Calculated properties

1. TaWS₄ (P-6m2), Bi dopant on a Ta site, 1 out of 4: r2SCAN+D3(BJ) density of states within about 0.4 eV of the Fermi level 0.201 states/eV per atom
2. ordered Ge₀.₈Si₀.₂ (100) surface (C2/m), H-terminated 17.2 Å slab: HSE06@PBE ionization energy 4.8 eV
3. HfSiO₄ (010) surface (Cmmm), 6.5 Å thick film: r2SCANh calculated smallest direct gap 3.532 eV
4. BiSbS3 (Cm): r2SCAN+D3(BJ) (remark: doubtful: the cell and its end members may not have kept one structure) energy of mixing from Sb2S3 and Bi2S3 in the C2/m structure 3.883 meV/atom
5. Co₄Ag₅Sn₃ (P3m1): LDA (remark: doubtful: it includes the strain energy of another functional's geometry) formation energy 0.2 eV/atom
6. Li₂F (P-3m1), O dopant on a F site, 1 out of 9: PBE+D3(BJ) density of states within about 0.4 eV of the Fermi level 0.119 states/eV per atom
7. zinc-blende Si₀.₅Ge₀.₅ (110) surface, H-terminated 9.8 Å slab: PBE ionization energy 4.6 eV
8. 3R-MoS₂, two-dimensional crystal, 4-layer slab: LDA calculated band gap 0.8 eV